Calculations on LiScCo$_{2}$Sn$_{2}$ (space group P$\bar{3}$m1) with r2SCAN yield a shear modulus of 42 GPa and a Young's modulus of 99 GPa.

Calculations on Ni$_{3}$Al$_{2}$ (space group I4/mmm) with r2SCAN yield a shear modulus of 65 GPa and a Young's modulus of 174 GPa.

Calculations on ZrBi (space group P6$_{3}$/mmc) with r2SCAN+rVV10 yield a shear modulus of 39 GPa and a Young's modulus of 102 GPa.

With r2SCAN+rVV10, we obtain for Sn(SO$_{4}$)(SeO$_{4}$) (space group P$\bar{3}$) a shear modulus of 29 GPa and a Young's modulus of 70 GPa.

With r2SCAN+rVV10, we obtain for PbIn$_{4}$Te$_{3}$ (space group I4/mcm) a shear modulus of 17 GPa and a Young's modulus of 43 GPa.

Calculations on Be8BPO6N4 (space group P21) with r2SCAN+rVV10 yield a shear modulus of 193 GPa and a Young's modulus of 459 GPa.

Calculations on Ti$_{3}$Sn$_{2}$O$_{8}$ (space group Pbam) with r2SCAN yield a shear modulus of 17 GPa and a Young's modulus of 44 GPa.

With r2SCAN+rVV10, we obtain for LiTlMgZnS$_{4}$ (space group I$\bar{4}$) a shear modulus of 20 GPa and a Young's modulus of 54 GPa.

With r2SCAN+rVV10, we obtain for Lu2SeS2 (space group C2/c) a shear modulus of 32 GPa and a Young's modulus of 85 GPa.

With r2SCAN, we obtain for W$_{2}$GaGeSi$_{2}$ (space group Aem2) a shear modulus of 157 GPa and a Young's modulus of 375 GPa.

Calculations on CaAuTlIn (space group Pmma) with r2SCAN yield a shear modulus of 22 GPa and a Young's modulus of 57 GPa.

With r2SCAN+rVV10, we obtain for K3Rh9In3Sn8 (space group R-3m) a shear modulus of 23 GPa and a Young's modulus of 60 GPa.

With r2SCAN, we obtain for Ni$_{5}$Ta$_{3}$O$_{12}$ (space group R3c) a shear modulus of 63 GPa and a Young's modulus of 170 GPa.

With r2SCAN, we obtain for ZrNb3C4 (space group R-3m) a shear modulus of 206 GPa and a Young's modulus of 499 GPa.

Calculations on BaCaH$_{4}$ (space group P4/nmm) with r2SCAN yield a shear modulus of 26 GPa and a Young's modulus of 63 GPa.

With r2SCAN, we obtain for FeNiPt$_{2}$ (space group P4/mmm) a shear modulus of 104 GPa and a Young's modulus of 271 GPa.